* ordered GeSb₂Se₀.₅Te₃.₅ (Cm, No. 8), Bi on the Sb site (site 1 of 4), 1 in 12: PBE0 calculated largest spacing between adjacent energy levels near the Fermi level 0.630 eV, calculated energy gap between occupied and unoccupied states 0.630 eV
* PbO₂ (Pnnm, No. 58): M08-HX (remark: doubtful) calculated largest spacing between adjacent energy levels near the Fermi level 2.767 eV, calculated energy gap between occupied and unoccupied states 2.767 eV; vs lab value: PbO2 (β, P42/mnm): optical gap = 1.7 eV
* TlMgCsF₄ (I4mm, No. 107), neutral F vacancy (2-fold site), 35-atom cell: MS2 calculated largest spacing between adjacent energy levels near the Fermi level 3.401 eV, calculated energy gap between occupied and unoccupied states 0.204 eV
* HfMnAs₂O₈ (I4̄m2, No. 119): HSE06 (remark: not the ground state) calculated largest spacing between adjacent energy levels near the Fermi level 3.604 eV, calculated energy gap between occupied and unoccupied states 3.604 eV, maximum local spin moment 4.481 μB